Computed values

| Formula | Space group | System | Functional | Remark | Result |
|---|---|---|---|---|---|
| La2HfZrO7 | Imma, No. 74 | - | DFT (PBEsol) | - | hole effective mass m_h* harmonically averaged over directions 0.766 m_0 |
| Na4Li2CdBr8 | I4/mmm | - | SevenNet-l3i5+D3(BJ) (machine-learned potential) | doubtful: the cell and its end members may not have kept one structure | formation energy referenced to the Fm-3m phases of Na6CdBr8 and Li6CdBr8 17.54 meV per atom |
| As2Te3 | C2/m | sheet, 1 layer | HSE06@PBE | - | VBM depth below vacuum 5.0 eV |
| cubic perovskite CsSrF3 | - | - | DFT (PBE) | - | volume 23 Å3/atom |